First-principles data

[r2SCAN+rVV10] clean Ir(111), band of the bend of IrH bonded to 9 Ir (mixed with the skeletal bend at CH bonded to two C and Ir; the lower in wavenumber of 2 such; one mode per cell) at the reacting site before the step C5H5* + H* → CpH (earlier: CpH dissociates at a bond to H), slab model with a cell area of 1.0 nm² (remark: not checked against measurements): out-of-plane IR intensity per cell = 0.0 km/mol
[r2SCAN] amorphous 1:3:2 indium-gallium-zinc oxide, O atom (bonded to 1 Ga and 3 Zn; 2.88 Å from the defect) at an O vacancy with one H 2.6 Å away (charge -1; as H on metal; the missing O was bonded to 1 Ga and 3 Zn; the metals nearest to the vacant site are Ga at 1.5 Å, Zn at 1.7 Å, Zn at 1.8 Å, Zn at 3.0 Å and Ga at 3.3 Å) (remark: not checked against measurements; a learned potential made the glass; metals trap two of the electrons, and in HSE06 such forms are almost never as stable as charge +1; without the cell's charged background, about 0.2 eV higher per unit of positive charge; with the core hole its sign may differ): initial-state O 1s core-level shift (CLS) from the mean O binding energy in the defect-free film = 0.37 eV, initial-state contribution to the O 1s binding energy shift, referenced to the same atom with no defect present = 0.01 eV
[HSE06 on r2SCAN geometries] amorphous 1:1:2 indium-gallium-zinc oxide, O atom (bonded to 2 Ga and 1 Zn; 3.10 Å from the defect) at an O vacancy (charge +2; the missing O was bonded to 2 Ga and 1 Zn; nearest metals Zn at 2.6 Å, Ga at 2.9 Å, Ga at 3.0 Å, Zn at 3.1 Å and Zn at 3.2 Å) (remark: such values missed their lab check; a learned potential made the glass; includes a lasting rearrangement of the glass): ¹⁷O quadrupolar coupling constant C_Q = 4.11 MHz
[TASK] (V_N + H) near the interface of GaN(0001) with overlying Al2O3, 1.5 Å deep in GaN, interface 1, Ga-face (0001) GaN/Al2O3 (remark: one site in one model; the passivant doesn't stay bonded at the defect; includes a wider rearrangement of the stack; its depth differs with its charge; the same calculation in HSE06 missed its lab check): ε(+4/+2) − E_VBM, GaN = 0.89 eV, ε(+2/0) − E_VBM, GaN = 1.99 eV
[optB86b-vdW on r2SCAN geometries] Ti2AlC (P63/mmc), W migration by the vacancy mechanism, starting from W on Al's site and a vacancy of Al, whose lowest pair has W moved to Ti's site (remark: the same calculation in r2SCAN missed its lab check; diffusion in real samples may be far faster): activation energy of diffusion with equilibrium vacancies, referenced to bulk Al = 3.71 eV
[ωB97M-V/SMD//B3LYP-D4] the aqueous cleavage of the Si-N bond of Si(NH2)F2-NHSiH3 (a cluster model of silicon nitride) by OH⁻ with N(CH3)4⁺, 3 further explicit waters, etchant at 1 mol/L, its parts already together, associative path (remark: this method missed its lab check; ωB97M-V's Si-N barriers are far below those from measured etch rates): Δ‡G at 25 °C (greatest increase from the reactants or any preceding local minimum) = 61.1 kJ mol⁻¹, log10 of the pseudo-first-order Eyring rate constant per bond in s⁻¹ at 25 °C and 1 mol/L preassociated etchant = 2.1
[LAK on r2SCAN geometries] amorphous indium-zinc oxide (5:1 In:Zn), O atom (bonded to 4 In at 2.10 to 2.24 Å), quenched, defect-free, sample ID 7 (remark: such values missed their lab check; a learned potential made the glass): ¹⁷O quadrupolar coupling constant C_Q = -1.97 MHz
[r2SCAN+rVV10] ScF3 (bulk) (Pm-3m), etch reaction ScF3(s) + 3 CH3COOH(g) → Sc(CH3COO)3(g) + 3 HF(g): overall reaction energy per removed atom = 3.17 eV
[r2SCAN] amorphous indium-zinc oxide (2:1 In:Zn), O atom (of a hydroxyl; neighbours Zn at 1.99 Å (which has 4 O), In at 2.15 Å (5 O), Zn at 2.32 Å (5 O); H at 0.987 Å; 0.99 Å from the defect) at interstitial H (charge +1; as a hydroxyl; nearest metals Zn at 2.3 Å, Zn at 2.4 Å, In at 2.7 Å, Zn at 2.9 Å and In at 2.9 Å) (remark: not checked against measurements; a learned potential made the glass; without the cell's charged background, about 0.2 eV higher per unit of positive charge; with the core hole its sign may differ): initial-state O 1s core-level shift (CLS) from the mean O binding energy in the defect-free film = 1.12 eV, initial-state contribution to the O 1s binding energy shift, referenced to the same atom with no defect present = 1.38 eV
[r2SCAN with a full core hole] amorphous indium-gallium oxide (3:1 In:Ga), O atom (neighbours Ga at 1.86 Å (which has 4 O), In at 2.23 Å (5 O), In at 2.26 Å (6 O), In at 2.59 Å (6 O); 2.4 Å from the defect) at an O vacancy (charge +2; the missing O was bonded to 3 In and 1 Ga; nearest metals In at 1.9 Å, In at 2.2 Å, Ga at 2.4 Å, In at 2.6 Å and In at 3.3 Å) (remark: such values missed their lab check; a learned potential made the glass): O K-edge absorption onset shift relative to the same atom without the defect = -0.42 eV, O K-edge XAS spectral centroid relative to that of the same atom in the absence of the defect = -0.66 eV
[r2SCAN] interstitial H close to the interface of Al2O3 on the In-terminated (001) surface of InP, 0.7 Å into the amorphous Al2O3 from interface 2, the lower cation-terminated (001) face of InP against Al2O3, bonded to 1 O at charge +1, bonded to 1 In at charge -1 (remark: one site in one model; a metastable level in HSE06; the H stays a proton, with its electrons on the stack's own atoms; the same calculation in HSE06 missed its lab check): ε(0/-1) − E_VBM, InP = 0.69 eV
[HSE06] a Ga vacancy with added 2 H near the interface of amorphous Al2O3 on amorphous InGaZnO4, 2.2 Å into the amorphous InGaZnO4 from interface 1 (remark: one site in one model): total spin moment in charge state +1 = 0.00 μB
[rev-vdW-DF2] amorphous InGaZnO4 with 6.9 OH per nm², band of the C-C stretch of CH3 bonded to C (mixed with the O-C stretch of CH bonded to two C and O; the lower in wavenumber of 2 such; one mode per cell) at the reacting site before the step O-AlMe(OiPr)* + H2O → O-Al(OH)(OiPr)* + CH4 (earlier: AlMe2(OiPr) monomer binds at O-H and loses Me as CH4), 1.2 nm² cell (remark: such values missed their lab check in r2SCAN+rVV10; one small patch, and a learned potential made the glass): harmonic frequency = 813 1/cm
[LDA] layered hexagonal phase of GaN containing strontium at 4.17% and zirconium at 4.17% of the cation sites, constrained to stay flat, cell and ions relaxed to zero stress, single Ga44Sr2Zr2N48 SQS cell (remark: not checked against measurements): relative energy with respect to the wurtzite phase = 418.3 meV per formula unit
[binary-encounter-Bethe (BEB) theory on G0W0 levels//ωB97X-D3(BJ)] gaseous AlH(NiPr2), name: (diisopropylamido)hydridoaluminium (remark: not checked against measurements): total electron ionization cross section at 50 eV = 23.2 Å², total electron ionization cross section at 70 eV = 24.1 Å², total electron ionization cross section at 100 eV = 23.1 Å², total electron ionization cross section at 200 eV = 17.9 Å², total electron ionization cross section at 500 eV = 10.3 Å², total electron ionization cross section at 1000 eV = 6.19 Å²
[harmonic transition-state theory on r2SCAN+rVV10//rev-vdW-DF2] the reaction SiCl* → Cl* + Si* on Ru/Si-terminated CsCl-type RuSi(110) precovered with 14.4 Si per nm², 0.97 nm² cell (remark: the same calculation in rev-vdW-DF2 missed its lab check on clean surfaces' barriers; the surface itself rearranges; an adsorbed state may be short-lived; the barrier may be too high, as the path starts above the reactants' lowest state; the saddle has no imaginary mode on a rigid slab): base-10 logarithm of the forward reaction rate constant in s⁻¹ at 200 °C = -0.8, base-10 logarithm of the forward reaction rate constant in s⁻¹ at 300 °C = 1.6, base-10 logarithm of the forward reaction rate constant in s⁻¹ at 400 °C = 3.3, log10 of the reverse reaction rate per site in s⁻¹ at unit coverages and 300 °C = 3.4